phosphorus-doped oxide (PSG) with 1 P per 8 Si (Si32P4O74 cell), one N2 molecule, at the transition state in one cell's bottleneck window, ringed by 8 silicon, 2 phosphorus and 10 oxygen atoms, centered 2.22 Å from the nearest atom of the unperturbed matrix, closest approach 2.73 Å between nitrogen and oxygen | r2SCAN+rVV10 (remark: the glass is a bond-switching model) | harmonic wavenumber of the guest with the glass held still (highest mode) 2490 cm-1 | harmonic wavenumber of the guest with the glass held still (2nd highest mode) 230 cm-1 | harmonic wavenumber of the guest with the glass held still (3rd highest mode) 200 cm-1 | harmonic wavenumber of the guest with the glass held still (4th highest mode) 180 cm-1 | harmonic wavenumber of the guest with the glass held still (5th highest mode) 160 cm-1
phosphorus-doped 2H-WSe2 (P63/mmc) at a doping concentration of 2.0×10²¹ cm⁻³ (6.25% of Se sites), periodically doped bulk layered solid, neutral dopants, cell held at the pristine r2SCAN+rVV10 size and shape, no spin-orbit interaction | TASK on r2SCAN+rVV10 geometries (remark: not checked against measurements) | shift of the valence band edge on doping (aligned at the host's cores) 0.382 eV | spectral weight kept by the valence band edge 76 % | share of the valence band edge on P 14 % | shift of the conduction band edge on doping (aligned at the host's cores) 0.070 eV | spectral weight kept by the conduction band edge 94 % | share of the conduction band edge on P 0.8 %
hexagonal SiC (space group P63mc), 4H polytype, uniaxial strain perpendicular to (10-10), fixed lateral lattice parameters | r²SCAN | strain energy (at 1.2% tensile strain) 2.4 meV/atom | strain energy (at 3% tensile strain) 14.5 meV/atom | strain energy (at 6% tensile strain) 55.8 meV/atom | strain energy (at 9% tensile strain) 119.7 meV/atom | strain energy (at 12% tensile strain) 201.6 meV/atom | strain energy (at 15% tensile strain) 296.2 meV/atom
IrH(CO)4 + SiH2Cl2 → IrCl(CO)4 + SiH3Cl (gas-phase ligand exchange) | ωB97X-D3(BJ) | activation entropy at 298 K and 1 bar (from separated reactants, singlet path) -154.9 J/(mol K) | zero-point contribution to the activation enthalpy (from separated reactants, singlet path) 1.0 kJ/mol
amorphous SiO2 with 4.1 OH per nm², reaction OH* + phenol → OPh* + H2O, 1.45 nm² cell | optB88-vdW//r2SCAN+rVV10 (remark: not checked against measurements; one patch of a glass that a learned potential made; the slab has a lower form) | reaction energy (from the separated reactants to the adsorbed products) -0.84 eV | reaction energy (from the separated reactants to the separated products) -0.26 eV | desorption energy of the gaseous product 0.58 eV
Mo-doped ZnO (P63mc, 2.78% of Zn sites substituted, 1.2×10²¹ cm⁻³), without spin-orbit coupling, r2SCAN cell size and shape kept as before doping, periodically spaced neutral dopants, local point group 3m | LAK on r2SCAN geometries (remark: not checked against measurements) | dopant scattering potential for electrons (rms matrix element times cell volume, between states 0.60 Å⁻¹ apart and 1.05 eV from the band edge) 16 eV Å³
WAl5 (space group P6322), (10-12) surface, outer planes as cut: Al2/Al2/AlW/Al2 at depths of 0.0/0.5/1.0/1.5 Å | r2SCAN+rVV10//rev-vdW-DF2 (remark: not checked against measurements) | surface energy (at mid-range chemical potentials) 1.96 J/m2
B2H6 adsorbed on bare RuAl(110), coverage 1.00 per nm², intact | vdW-DF2 (remark: the same calculation in r2SCAN+rVV10 missed its lab check; at best metastable, as a reacted form is lower in r2SCAN+rVV10) | adsorption energy (negative if bound) -0.38 eV
gaseous SbH2(NEtMe), name: (ethylmethylamido)dihydridoantimony | ωB97X-D3(BJ) | Hirshfeld charge on the Sb atom 0.27 e | least positive Hirshfeld charge on one lone H on the central Sb -0.08 e | most positive Hirshfeld charge on one lone H on the central Sb -0.06 e | Hirshfeld charge on the ethylmethylamido ligand -0.13 e
TaCl(a) → Ta(a) + Cl(a) dissociation step on the Si-terminated TaSi2(10-12) facet | rev-vdW-DF2 | Ta-Cl distance in the transition state (breaking bond) 3.43 Å | magnitude of the transition state's imaginary frequency (rigid slab) 131 cm-1 | net Bader charge on the adsorbate in the transition state 0.06 e | zero-point correction to the forward barrier -0.01 eV
cubic NiAsSe (space group P213), r2SCAN-relaxed structure | HSE06 | ballistic conductance per area (across the (001) plane) 0.477 ×10¹⁵ S/m² | ballistic conductance per area (across the (110) plane) 0.432 ×10¹⁵ S/m² | ballistic conductance per area (across the (111) plane) 0.441 ×10¹⁵ S/m²
bare NiAl(110), C atom (in C5CrO5; bonded to O and Cr; one of 4 alike) of reacted Cr(CO)6 (split into C5CrO5 (on Al and Ni) and CO (on Ni)), coverage 1.08 per nm² | r2SCAN+rVV10 (remark: other products may be lower) | bond length C-O 1.14 Å | bond length C-Cr 1.88 Å | height above the adsorbate-free surface's top heavy atom 3.9 Å